Computed values

Compound & Symmetry & Theory & Minimum optical phonon frequency ω$_{min}$ at the Γ point (imaginary modes negative) [cm-1] \\
\hline
Ta2TiSiC4 & P3m1 & PET-MAD-S 1.6 (machine-learned potential) & 91.23 \\